* Ti<sub>5</sub>Mo in Cmmm, same cell size and shape as V<sub>5</sub>Mo: r2SCAN (remark: without LO-TO splitting) ω<sub>max</sub>(Γ) 329 cm⁻¹
* Cu<sub>2</sub>InAlS<sub>4</sub> in I-42m, -3% [001] uniaxial strain: r2SCAN volume 19.5 Å3/atom